DFT-PBE predicts that Al$_3$P$_2$As (space group P3m1, no. 156) (-0.75% uniaxial strain along [0001]) has an energy difference ΔE with respect to the unstrained lattice of 0.546 meV atom⁻¹ and a uniaxial normal stress (compression negative) of -1.035 GPa. PET-OMAD-S (machine-learned potential) gives Ba2HfPbO6 (space group P4/mmm) (+0.75% biaxial strain in the (001) plane) an energy difference ΔE with respect to the unstrained lattice of 1.538 meV atom⁻¹ and a direction-averaged in-plane stress σ$_{ip}$ (positive for tension) of 2.154 GPa. DFT-PBE predicts that the lanthanum scandium fluoride LaScF$_6$ (space group P-3m1, no. 164) has an average volume per atom of 15.2 Å3/atom. DFT (LDA) predicts that orthorhombic SiSe2 (space group Ibam) (remark: doubtful: it relaxed to a cell whose proportions differ from the given one's by over 8%) has an orientationally averaged effective hole mass (harmonic average) of 0.991 m₀. DFT-PBE gives Ti$_7$TaSiC$_3$ (space group Cm, no. 8) (+1.5% shear strain between [001] and [010]) a nearest-neighbor distance averaged over all atoms of 2.137 angstrom, a min. Ta–1NN distance of 2.130 angstrom and a maximum first-shell Ta–neighbour separation r$_{max}$ of 2.135 angstrom. DFT-r2SCAN gives Hf$_8$C$_3$N$_3$ (space group C2/m, no. 12) (-1% biaxial strain in the (001) plane) a cell length a of 10.16 angstrom, a b-axis length of 4.514 angstrom, a c-axis length of 9.157 angstrom, a ρ of 13.25 g/cm³, a nearest-neighbor distance averaged over all atoms of 2.226 angstrom and a min. Hf–1NN distance of 2.176 angstrom. DFT-r2SCAN predicts that ordered Ta$_{0.5}$Nb$_{0.5}$Co$_2$ (space group P-6m2, no. 187) has a density of electronic states g(E) within roughly 0.4 eV on either side of the Fermi level of 1.315 states/eV per atom, a spin polarization around the Fermi energy of -13.39 % and a largest atomic spin magnetic moment of 1.379 Bohr magnetons. PBE0@PBE gives Si$_2$N$_2$O (space group Cmc2$_1$, no. 36) (+1% uniaxial strain along [100]) a theoretical band-gap energy of 7.26 eV.